Computed values

Task: estimate the rev-vdW-DF2 result for the band of the bend of CH bonded to two C and Ru (mixed with the C-C stretch of CH bonded to two C and Ru; the 2nd highest in wavenumber of 7 such; 2 modes per cell) at the reacting site after the step C5H5* → C5H4* + H* (earlier: Cp is adsorbed alone) on uncovered (0001) face of ruthenium (cell area 1.0 nm²) (remark: not checked against measurements; the product may have lower forms).
Answer: infrared intensity per cell for polarization perpendicular to the surface 0.2 km/mol

Q: What does HSE06 give for V_Ga near the interface of pseudomorphic Al0.25Ga0.75N on GaN(0001) (1.0 Å deep in Al0.25Ga0.75N, from interface 2 (N-polar (000-1) GaN against Al0.25Ga0.75N), 4-fold N coordinated) (remark: one site in one model; this method missed its lab check)?
A: The U_eff (q = -1) is 0.40 eV and the U_eff (q = -2) is 0.39 eV.